Ga2SeS in P1, triclinic
functional: r²SCANh
remark: doubtful: it includes the strain energy of another functional's geometry
GaS–GaSe mixing energy (R-3m endmembers as reference): 3.598 meV/atom